alpha-Li2IrO3 was studied in GGA-PBE, where its density equals 7.60 g/cm^3, its energy relative to competing phases equals -47 meV atom⁻¹ and its cohesive energy E_c equals 4.72 eV per atom.
Sr2MgWO6 (R-3) was studied in r²SCAN, where its density equals 6.43 g/cm^3 and its cohesive energy E_c equals 6.05 eV per atom.
hexagonal BaZrSe3 (P63/mmc) was studied in r2SCAN+D3, where its density equals 5.46 g/cm^3, its energy relative to competing phases equals 77 meV atom⁻¹ and its Fermi-level density of states equals 0.04 per eV per atom.
Within r²SCAN, Li2RuRh3Ga2 (Pn-3m) is found to have a density of 9.10 g/cm^3, a cohesive energy E_c of 4.32 eV per atom and a Fermi-level density of states of 0.74 per eV per atom.
Bi2HgF8 (C2/m) was studied in r²SCAN, where its density equals 8.46 g/cm^3 and its energy relative to competing phases equals 27 meV atom⁻¹.
Within r2SCAN+rVV10, Ba4MgHgP4 (Cm) is found to have a density of 4.93 g/cm^3 and a cohesive energy E_c of 3.67 eV per atom.
Within r2SCAN+rVV10, YMnSi (P4/nmm) is found to have a density of 4.98 g/cm^3, a cohesive energy E_c of 4.89 eV per atom and a Fermi-level density of states of 0.39 per eV per atom.
KBaCaNbO5 (P4/nmm) was studied in r²SCAN, where its density equals 4.57 g/cm^3 and its cohesive energy E_c equals 5.63 eV per atom.